Formula	Symmetry	System	Method	Remark	Result	observed
tetragonal LaBiO$_{2}$S	I4mm	-	GGA-PBEsol	-	static permittivity 36	-
Pt2Ni2CuRu3	Fmmm	-	HSE	-	volume 13 Å³ per atom	-
hexagonal HfPdNiAl	P6$_{3}$mc	-	MACE-MPA-0 (machine-learned potential)	-	lowest optical phonon at the zone centre (negative if imaginary) 74.48 cm⁻¹	-
monoclinic MgHg$_{3}$RhNi	C2/m	pressure: 4 GPa	HSE	-	lowest optical phonon at the zone centre (negative if imaginary) 19.56 cm⁻¹	-
tetragonal LuFeNO	P4/mmm	-	PET-OMat-S (machine-learned potential)	-	bulk modulus 157 GPa	-
La5In	P4/mmm	-	vdW-DF2	-	volume 39 Å³ per atom	-
antifluorite Li2Te	Fm-3m	-0.5% biaxial strain in the (001) plane	SevenNet-0 (machine-learned potential)	-	energy relative to the unstrained cell 0.146 meV/atom; mean in-plane stress, positive in tension -0.203 GPa	-
ScRhCu2	P4/mmm	-	r²SCAN	doubtful	mean Fermi velocity 4.889 10⁵ m/s	-
tetragonal PtPdNi$_{2}$Si$_{2}$	P4mm	uniaxial strain ε = -0.8% along [001]	r²SCAN	-	resistivity from phonons at 300 K (in the basal plane) 9.920 μΩ cm; resistivity from phonons at 300 K (along c) 12.35 μΩ cm; electron-phonon coupling constant λ 0.124; electrons' mean free path at 300 K 26.41 nm	-
tetragonal GaAl$_{2}$As$_{3}$	I-4m2	-	WC	-	calculated band gap 1.2 eV	-
CrAu2Pd	P4/mmm	-	HSE	-	calculated band gap 0.0 eV	-
rhombohedral Sc$_{4}$Pt$_{3}$	R-3m	-	HSE	-	calculated band gap 0.0 eV	-
monoclinic Ta$_{4}$C$_{2}$Se$_{2}$TeS	Cm	-	DFT-LDA	doubtful: it includes the strain energy of another functional's geometry	energy of mixing from Ta2CSeTe and Ta2CSeS in the P3m1 structure -0.469 meV/atom	-
SrSnO3	Cmcm	-0.8% uniaxial strain along [100]	r²SCAN	-	calculated band gap 3.2 eV	unstrained SrSnO3 (Pnma): band gap = 3.93 eV
tetragonal ZrNi$_{6}$Al	P4/mmm	-1.5% biaxial strain parallel to (110)	DFT-LDA	-	calculated band gap 0.0 eV	-
orthorhombic Mo$_{4}$Pd	Fmmm	-	r²SCAN	without LO-TO splitting	top optical phonon 262 cm⁻¹	-
trigonal CsK$_{2}$F$_{3}$	P-3m1	-	WC	-	energy of formation -2.9 eV per atom	-
Al6TeO12	R-3	-	PBEsol+SOC	-	hole mass (harmonic mean over directions) 1.101 m_e	-
perovskite KZnF3	Pm-3m	at 20 GPa	DFT-LDA	-	calculated band gap 4.2 eV	-
monoclinic MgV$_{2}$S$_{6}$	C2/m	-	GGA-PBEsol	-	mean electron mass 1.12 electron masses	-
chalcopyrite silver aluminum disulfide	-	pressure: 1.5 GPa	r²SCAN+D3(BJ)	without LO-TO splitting	top optical phonon 464 cm⁻¹	-
ZrTi3N2	Amm2	-	r²SCAN	-	lowest optical phonon at the zone centre (negative if imaginary) 71.54 cm⁻¹	-
AgIn3Sb2Te2	P-4m2	-	optB88-vdW	-	volume 36 Å³ per atom	-
Sr3CaN2Br2	R-3m	-	GGA-PBEsol	-	energy of formation -1.4 eV per atom	-